{"compound": "single Au atom on freestanding pristine monolayer 1H-MoSe2", "system": "adatom at its binding site", "method": "r2SCAN+rVV10", "Bader charge of Au [e]": -0.07, "Hirshfeld moment of Au [μB]": 0.51, "net spin moment [μB]": 1, "shortest Au-Se distance [Å]": 2.79}
{"compound": "lone gold atom on a free-standing one-layer InSe membrane with one missing Se atom in the top face", "system": "adatom arriving from the upper side, at its relaxed position", "method": "r2SCAN+rVV10", "Bader charge of Au [e]": -0.57, "Hirshfeld moment of Au [μB]": 0.22, "net spin moment [μB]": 1, "shortest Au-In distance [Å]": 2.63}
{"compound": "platinum (Pt)", "space_group": "Fm-3m, no. 225", "system": "Au on Pt's site at the top of the slip by 1/6[11-2] on (111)", "method": "r2SCAN", "Bader charge of Au (on the site nearest the fault plane) [e]": 0.03, "distance from Au to its nearest atom (on the site nearest the fault plane) [Å]": 2.806, "Bader charge of Au (far from the fault) [e]": 0.04, "distance from Au to its nearest atom (far from the fault) [Å]": 2.803, "relaxation volume (far from the fault) [Å³]": 2.0}
{"compound": "tungsten silicide (WSi2)", "space_group": "I4/mmm, no. 139", "system": "vacancy-assisted gold migration, substituting for W, as a complex with a vacant W site", "method": "r2SCAN", "Bader charge of Au (in the lowest state) [e]": -0.84, "magnetic moment of Au (in the lowest state) [μB]": 0.0, "relaxation volume (in the lowest state) [Å³]": 3.0, "shortest Au-Si distance (in the lowest state) [Å]": 2.65, "shortest Au-W distance (in the lowest state) [Å]": 3.19}